Calculated properties

When the (010) surface of monoclinic FeNbO4 (P2/c) (ending in 2 O over Fe, from the bulk band edges) is calculated with r2SCAN+U, the EA is 4.6 eV.
We ran DFT (r2SCAN) on the (10-10) surface of LiMg2RuH7 (P63/mmc) (ending in Mg2H3 over 4 H, from the bulk band edges) and found that its EA is 1.8 eV.
When AlK3Cs6Sb4(0001) (P63/mmc) (outermost layer a half layer of Cs, subsurface K3AlSb3, from the bulk band edges) is calculated with r2SCAN+rVV10, the EA is 1.0 eV.
We ran DFT (r2SCAN) on the (010) surface of KAlAs2O7 (P-1) (ending in half a plane of K2O2 over AsO, from the bulk band edges) and found that its EA is 2.5 eV.
When the (110) surface of Ca2Ge7O16 (P-4b2) (ending in 4 O over 2 Ge, from the bulk band edges) is calculated with DFT (r2SCAN), the EA is 4.4 eV.
When the (311) surface of Ba2BiScO6 (Fm-3m) (ending in half a plane of Bi over BaO3, from the bulk band edges) is calculated with hybrid DFT (HSE06), the EA is 2.5 eV.
We ran hybrid DFT (HSE06) on Cd4Te2SeS(001) (I-42m) (outermost layer a half layer of Cd, subsurface 2 Te, from the bulk band edges) and found that its EA is 4.2 eV.
We ran hybrid DFT (HSE06) on WMgO4(001) (P2/c) (outermost layer O, subsurface O, from the bulk band edges) and found that its EA is 4.3 eV.
We ran hybrid DFT (HSE06) on NiLa2BaO5(010) (Immm) (outermost layer 2 O, subsurface BaLa2NiO, from the bulk band edges) and found that its EA is 2.3 eV.
We ran DFT (r2SCAN) on the (110) surface of Ca2SiF8 (C2/m) (ending in F over F and Si, from the bulk band edges) and found that its EA is 2.2 eV.
When V2Ba2Te2O11(001) (P21/m) (outermost layer O, subsurface V, 2 O, O, BaO and 2 Te, from the bulk band edges) is calculated with hybrid DFT (HSE06), the EA is 4.2 eV.
We ran hybrid DFT (HSE06) on CaZnFeAs2O10(001) (P-1) (outermost layer a half layer of CaO2, subsurface As, from the bulk band edges) and found that its EA is 5.0 eV.
We ran r2SCAN+rVV10 on Ba6TeSe2S3(100) (C2/m) (outermost layer BaSeS, subsurface Ba, from the bulk band edges) and found that its EA is 2.3 eV.
When the (110) surface of InGa2AlO6 (C2/c) (ending in O over In, from the bulk band edges) is calculated with DFT (r2SCAN), the EA is 4.4 eV.
We ran hybrid DFT (HSE06) on CdK4Cl6(11-20) (R-3c) (outermost layer 2 K, subsurface 2 Cl, from the bulk band edges) and found that its EA is 1.3 eV.
When SmSr2SbO6(10-1) (P21/c) (outermost layer O, subsurface O and O, from the bulk band edges) is calculated with DFT (r2SCAN) (remark: 4f levels left out), the EA is 1.4 eV.
We ran DFT (r2SCAN) on the (10-2) surface of CuAuSeS3 (P21/m) (ending in half a plane of Se2S4 over S, from the bulk band edges) and found that its EA is 5.1 eV.
We ran DFT (r2SCAN) on the (110) surface of GaCrNbO6 (P42nm) (ending in 3 O over Ga2Cr2Nb2O6, from the bulk band edges) and found that its EA is 6.2 eV.
We ran DFT (r2SCAN) on orthorhombic FeTe2(100) (outermost layer a half layer of Fe, subsurface Te, from the bulk band edges) and found that its EA is 4.0 eV.
When the (010) surface of Sr2GeF8 (C2/m) (ending in 2 F over Sr2GeF4, from the bulk band edges) is calculated with DFT (r2SCAN), the EA is 2.1 eV.
When BaNiS2O8(11-1) (C2/m) (outermost layer a half layer of BaO2, subsurface SO, from the bulk band edges) is calculated with hybrid DFT (HSE06), the EA is 1.5 eV.
When the (10-14) surface of CoTiO3 (R-3) (ending in O over 2 O, from the bulk band edges) is calculated with r2SCAN+U, the EA is 3.9 eV.
We ran r2SCAN+U on kotoite-type Ni3B2O6(010) (outermost layer O, subsurface a half layer of B, 2 O and 3 Ni, from the bulk band edges) and found that its EA is 4.6 eV.
We ran DFT (r2SCAN) on La2CaB10O19(100) (C2) (outermost layer B, subsurface O, from the bulk band edges) and found that its EA is 1.8 eV.